Pd3Zn4 (space group Immm) was studied in DFT (r2SCAN), where its Re(ε) at 633 nm equals -8.4 and its imaginary relative permittivity (2nk) at 633 nm equals 11.
Within DFT (r2SCAN), rhombohedral Ba₃Ni₇Al₂ (space group R3̄m) is found to have a Re(ε) at 633 nm of -5.4 and an imaginary relative permittivity (2nk) at 633 nm of 14.
CaPd6Sb4 (space group P-6m2) was studied in DFT (r2SCAN), where its Re(ε) at 633 nm equals -5.5 and its imaginary relative permittivity (2nk) at 633 nm equals 12.
Within DFT (r2SCAN), tetragonal Au₂TiAl (space group P4/mmm) is found to have a Re(ε) at 633 nm of 3.5 and an imaginary relative permittivity (2nk) at 633 nm of 20.